Task: estimate the r2SCAN+DMFT at 600 K with a fixed double counting, paramagnetic, from the conductivity under 0.5 eV result for Fe$_7$Pt (space group Im$\bar{3}$m, no. 229).
Answer: ħω_p (DMFT, σ(ω) integrated from 0 to 0.5 eV) 5.28 eV

Task: estimate the r2SCAN result for NbRh$_7$ (space group Fm$\bar{3}$m, no. 225).
Answer: formation energy per atom -0.26 eV per atom